Computed values

Crystal & System & Theory & Remark & Result \\
\hline
GaP & interstitial Ga, charge +3, atom: P with 5 Ga at 2.38 to 2.53 Å, 2.4 Å from the defect & r2SCAN ΔSCF & such values missed their lab check, which had only other elements; one k-point can split like atoms by about 0.3 eV & P 2p binding energy shift with respect to the pristine bulk 1.20 eV; initial-state contribution to the P 2p core-level shift relative to the perfect crystal 1.30 eV; final-state relaxation contribution to the P 2p BE shift from the perfect-lattice value -0.10 eV \\
β-Si3N4 & P-Hf pair (P_Si–Hf_Si), charge -3, atom: P with 2 N at 1.83 to 1.84 Å, part of the defect & HSE06 ΔSCF on r2SCAN geometries & such values missed their lab check, which had only other elements & P 2p binding energy minus that of phosphorus substituting for silicon in charge state +1 -6.23 eV \\
InP & Ag-on-In substitution, charge -2, atom: P with 1 Ag at 2.47 Å and 3 In at 2.52 Å, 2.5 Å from the defect & HSE06 ΔSCF on r2SCAN geometries & such values missed their lab check, which had only other elements; one k-point can split like atoms by about 0.3 eV & P 2p binding energy shift with respect to the pristine bulk -0.89 eV \\
zircon (ZrSiO4) & vacancy-P pair (V_Zr–P_Si), charge -1, atom: P with 4 O at 1.50 to 1.57 Å, part of the defect & HSE06 ΔSCF on r2SCAN geometries & such values missed their lab check, which had only other elements & P 2p binding energy minus that of phosphorus substituting for silicon in charge state +1 -1.14 eV \\